DFT results

Crystal; System; Functional; Remark; Result
aqueous cleavage of the Si-O bond of SiF3-OH by OH⁻; 3 further explicit waters, etchant at 1 mol/L, associative path; DLPNO-CCSD(T)/CBS//B3LYP-D4 plus ωB97M-V/SMD solvation; this method missed its lab check; "G(reactant complex) − G(separated reactants) at 25 °C -49.0 kJ/mol; free energy of TS1 with respect to the isolated reactants at 25 °C (Si–O formation with 2 H transfers) 6.5 kJ/mol; G(first intermediate, adduct) − G(separated reactants) at 25 °C -74.6 kJ/mol; Gibbs energy at 25 °C of the second transition state, where the silicon–oxygen bond forms, referenced to infinitely separated reactants -32.4 kJ/mol; ΔG of the second intermediate vs. separated reactants (adduct, 25 °C) -33.4 kJ/mol; Gibbs free energy of TS3 (2 H transfers) relative to the separated reactants at 25 °C 5.7 kJ/mol"
α-cristobalite SiO2(101) with 4.9 single silanols per nm²; "etch step (*O)Si(OH)3 + H3PO4(g) → *OH + Si(OH)3(OPO(OH)2)(g) (H3PO4 breaking the last Si-O back bond; once the site has reacted with 2 H2O), 1.63 nm² cell"; RPBE//r2SCAN+rVV10; "r2SCAN+rVV10 missed its lab check on barriers; a better way to the gas may need less"; effective barrier (largest energy rise from an earlier to a later state along the pathway, including desorption) 2.14 eV
NH2 on substrate-free monolayer h-BN; coverage 0.74 per nm², intact; rev-vdW-DF2//r2SCAN+rVV10; not checked against measurements; E_ad (negative values indicate attraction to the surface) -0.16 eV
gaseous CH2CCHC(CH2)OH; -; PBE0-D3(BJ); -; "molecular dipole moment 2.11 D; energy of the highest occupied molecular orbital (HOMO) -6.43 eV; calculated ΔE_HOMO-LUMO 5.67 eV; ZPE 248.1 kJ/mol; standard molar entropy S°_m(298 K) 327 J/(mol K)"
non-crystalline Al2O3 with 7.2 surface OH groups per square nanometer; inhibitor layer of hexamethyldisilazane (bound by SiMe3(NHSiMe3) + H* → SiC3H9* + SiC3H11N), 1.11 nm² cell; ωB97M-V//r2SCAN+rVV10; "r2SCAN+rVV10 missed its lab check on layers' densities and losses; one patch of a glass that a learned potential made; the slab has a lower form; this layer may not form"; θ_sat, until sites run out or further molecules gain over 0.5 eV less than the first 2.7 molecules per nm²
Ir substituting for one Al atom at a depth of 2.1 Å in Al/Ni-terminated NiAl(110); -; r2SCAN+rVV10 on rescaled rev-vdW-DF2 geometries; the same calculation in rev-vdW-DF2 missed its lab check on pure metals; "formation energy of substitutional Ir on the Al site (referenced to the elemental solids) 1.48 eV; solute segregation energy (zero at the corresponding site 4.2 Å deep, negative where this site is more stable) -0.04 eV"
GaN; Ag_Ga center, net spin 2 μB at charge 0 and 1 μB at charge -1; DD-r2SCAN + one-dimensional multiphonon theory with HSE06 coupling; "from an extrapolated curve; other routes probably dominate; such values missed their lab check badly, and real capture can be far faster"; direct nonradiative multiphonon hole capture cross section at T = 300 K, initial charge state -1 5.1e-19 cm²
substrate-free Hf0.5Zr0.5O2 film with a thickness of 5 cation layers, cut parallel to the (111) plane of the polar Pca21 crystal; polar axis c, Hf and Zr in alternate planes, at +3% biaxial strain, with 1 × (OH⁻ added on the positive face and H⁺ added on the negative face) per 48 Å² cell; r2SCAN+rVV10; "the same calculation in HSE06 missed its lab check; sensitive to the arrangement of H; the k-mesh can miss a band edge"; "bulk-based ionization potential (IP) of the positive polar face 7.09 eV; bulk-referenced ionization potential of the negatively polarized surface 6.16 eV"
clean ruthenium (0001) surface; "reaction BuCCH → C6H9* + H* (by C-H scission; BuCCH = 1-hexyne), 1.01 nm² cell"; RPBE//r2SCAN+rVV10; r2SCAN+rVV10 missed its lab check on barriers; "ΔE‡ (from the adsorbed state) 0.70 eV; transition-state energy relative to the separated reactants -1.13 eV"
decomposition AlBrI* → AlBr* + I* over Al-terminated γ-TiAl(110); -; rev-vdW-DF2; this method puts whole depositions too far uphill; reaction energy E_rxn, non-interacting separate adsorbates 0.18 eV
bare Co(0001); "Si atom (in H4Si2; bonded to 2 H and Si, and to 3 Co of the surface; one of 2 alike) of reacted Si2H6 (split into H4Si2 (on Co) and 2 × H (on Co)), coverage 1.19 per nm²"; r2SCAN on r2SCAN+rVV10 geometries; other products may be lower; "Bader charge on Si in the ground state 1.22 e; Bader charge on Si in the core-hole state, including the charge of the hole 0.14 e; ΔN_Bader of the adsorbate (core-hole state minus ground state, overestimates charge transfer) 1.24"
amorphous indium gallium zinc oxide with an atomic ratio of In:Ga:Zn = 3:1:2; "Ga atom (bonded to 4 O; 3.56 Å from the defect) at an O vacancy holding one H (charge -1; as H on metal; the missing O was bonded to 2 In and 1 Ga; nearest metals In at 2.0 Å, In at 2.3 Å, Ga at 2.4 Å, Ga at 3.0 Å and Zn at 3.5 Å)"; r2SCAN; "such values missed their lab check; a learned potential made the glass; metals trap two of the electrons, and in HSE06 such forms are almost never as stable as charge +1"; "gallium-71 quadrupolar coupling C_Q 22.3 MHz; EFG tensor asymmetry 0.28"